1. near-interface oxygen interstitial in SiO₂/4H-SiC(11̄00), depth 1.8 Å in 4H-SiC (interface 2), coordination 1C+1Si for q = +2, 3Si for q = -2: DFT-HSE06 (remark: one site in one model; this method missed its lab check) C1̄3 isotropic hyperfine constant (A_iso) on the maximum-spin atom, charge state -1 139.2 MHz